compound	symmetry	system	method	remark	result
Cd2Mg2S3Se	Pmm2	-	PET-OMat-S (machine-learned potential)	-	polycrystalline shear modulus in the Voigt-Reuss-Hill approximation 17.46 GPa; VRH Young's modulus 47.07 GPa; ν_VRH 0.348; polycrystalline longitudinal sound velocity 4.524 km s⁻¹; vt (polycrystal) 2.186 km s⁻¹; ΘD (elastic) 248.6 K
GaAl3N2As2	P3m1	-	r2SCAN	-	formation energy from the elements -0.47 eV atom⁻¹
BaPdPt2O6	Cmmm	-	GAM	-	mean atomic volume 13.7 Å3/atom
Au2ZnGeTe2Se2	P1	-	B3LYP	-	calculated minimum vertical band gap 2.304 eV
Ba2Al4Si3Ge	P-4m2	-	HSE06	-	elastic tensor component C33 123.8 GPa; elastic tensor component C44 46.91 GPa; ν_VRH 0.272; polycrystalline longitudinal sound velocity 5.130 km s⁻¹; vt (polycrystal) 2.872 km s⁻¹; ΘD (elastic) 339.3 K
SrZn2O3	Immm	-	r2SCAN	-	lowest Γ-point phonon frequency excluding acoustic modes (imaginary reported as negative) 95.61 1/cm; direction-averaged optical dielectric constant 4.145; long-wavelength index of refraction (isotropic average) 2.036
Ge5Si2C	Cmm2	at 16 GPa	AM05	-	electronic DOS in a window of about ±0.2 eV centered on the Fermi energy 0.055 states/eV per atom
KCa4Sb3	P4/mmm	-	PBEsol	-	lowest Γ-point phonon frequency excluding acoustic modes (imaginary reported as negative) -26.86 1/cm
LiBa4B3N6	Im-3m	-	r2SCAN0	-	calculated minimum vertical band gap 4.698 eV
TaCuSe2	P63mc	-	PET-OMat-S (machine-learned potential)	-	mean atomic volume 19.0 Å3/atom
BaK2HfSe3S	P1	-	r2SCAN	doubtful	directionally averaged hole effective mass (harmonic mean) 2.238 mₑ
BaSr2CdTe4	Cmmm	-	PBEsol	doubtful	low-frequency dielectric constant 21.8
Y2Pd2O5	P42/m	-	WC	doubtful: it includes the strain energy of another functional's geometry	formation energy from the elements -2.26 eV atom⁻¹
InGa2AsSb2	Cm	-	vdW-DF3-opt1	doubtful: it includes the strain energy of another functional's geometry	formation energy from the elements -0.14 eV atom⁻¹
Ga2BiSbO8	Cmmm	-	PBEsol	-	formation energy from the elements -1.46 eV atom⁻¹
MoNi	P4/mmm	-	MS-B86bl	-	calculated electronic band gap 0.00 eV